With HSE12, we obtain for CuKCs2F6 double perovskite a wavenumber of the lowest-lying optical phonon at the Brillouin zone centre (negative if imaginary) of 64.85 1/cm.
With PET-MAD-S 1.6 (machine-learned potential), we obtain for SnPdZr [#216] (+2% biaxial strain parallel to (111), zero out-of-plane strain) a wavenumber of the lowest-lying optical phonon at the Brillouin zone centre (negative if imaginary) of 160.1 1/cm.
With rVV10, we obtain for ordered BCl0.5Br2.5 [#6] (4 GPa) a wavenumber of the lowest-lying optical phonon at the Brillouin zone centre (negative if imaginary) of 53.26 1/cm.
Calculations on Sn2GeSi [P3m1] with GFN1-xTB (tight binding) yield a wavenumber of the lowest-lying optical phonon at the Brillouin zone centre (negative if imaginary) of 16.81 1/cm.
With DFT (r2SCAN), we obtain for ordered ZnS0.8Te0.2 [#160] (4.5 GPa) a wavenumber of the lowest-lying optical phonon at the Brillouin zone centre (negative if imaginary) of 34.67 1/cm.
With hybrid DFT (HSE06), we obtain for Sc3La [#187] a wavenumber of the lowest-lying optical phonon at the Brillouin zone centre (negative if imaginary) of 60.08 1/cm.
With r2SCAN+D3(BJ), we obtain for Sn2ZrS2Se4 [#12] a wavenumber of the lowest-lying optical phonon at the Brillouin zone centre (negative if imaginary) of 29.79 1/cm.
Calculations on AlScCs2Te4 [#5] (+2% biaxial strain parallel to (001)) with DFT (PBEsol) yield a wavenumber of the lowest-lying optical phonon at the Brillouin zone centre (negative if imaginary) of 22.51 1/cm, an average ε_∞ of 4.870 and a polarization-averaged long-wavelength refractive index of 2.207.
With DFT (PBEsol), we obtain for Ta5Ru [Cmmm] a wavenumber of the lowest-lying optical phonon at the Brillouin zone centre (negative if imaginary) of 104.0 1/cm.
With DFT (r2SCAN), we obtain for SnCuY [#186] (in the unit cell of ZrCuSn) a wavenumber of the lowest-lying optical phonon at the Brillouin zone centre (negative if imaginary) of 123.4 1/cm.
Calculations on MoYRa2O6 [#225] (+1.5% biaxial strain parallel to (001), zero out-of-plane strain) with PET-MAD-S 1.6 (machine-learned potential) yield a wavenumber of the lowest-lying optical phonon at the Brillouin zone centre (negative if imaginary) of 91.66 1/cm.
Calculations on RbTcF6 [Fm-3m] with WC yield a wavenumber of the lowest-lying optical phonon at the Brillouin zone centre (negative if imaginary) of -44.83 1/cm.
With PET-OMat-S (machine-learned potential), we obtain for LaCuGe3 [I4mm] a wavenumber of the lowest-lying optical phonon at the Brillouin zone centre (negative if imaginary) of 75.19 1/cm.
Calculations on HfGeS2 [#166] with HISS yield a wavenumber of the lowest-lying optical phonon at the Brillouin zone centre (negative if imaginary) of 48.32 1/cm.
With DFT (r2SCAN), we obtain for Fr2AsCl5 [#107] (+0.75% biaxial strain parallel to (001)) a wavenumber of the lowest-lying optical phonon at the Brillouin zone centre (negative if imaginary) of 29.10 1/cm, an average ε_∞ of 2.760, a polarization-averaged long-wavelength refractive index of 1.661 and an optical anisotropy Δn (n_e − n_o) of -0.123.
Calculations on SnPt2Rh [#123] (uniaxial strain ∥ [110]: -2.4%) with hybrid DFT (HSE06) yield a wavenumber of the lowest-lying optical phonon at the Brillouin zone centre (negative if imaginary) of 107.0 1/cm.